Within vdW-DF, GaBN2 (P-62m, #189) (at 2 GPa) is found to have a CBM effective mass of 0.35 m₀.

Within GGA-PBEsol, GaInAlN3 (Imm2, #44) (on the lattice of ScInAlN3) is found to have a CBM effective mass of 0.28 m₀.